[DD-RSH-CAM] ZrO2 (zirconium dioxide) (space group #29), interstitial Ag atom (Ag(i)) (remark: a lower state may be missing; the carriers may be the host's own; this method missed its lab check on levels): E_ZPL (electron capture, initial charge +2) = 4.58 eV, Franck–Condon shift for electron capture at charge +2 = 1.20 eV, average phonon energy for electron capture in charge state +2 = 70 meV, lower bound on the electron–phonon coupling strength (Huang–Rhys S) for electron capture at defect charge +2 = 17.0, classical nonradiative multiphonon (NMP) barrier for electron capture in charge state +2 = 2.38 eV, emission peak energy for radiative electron capture in charge state +2 = 3.38 eV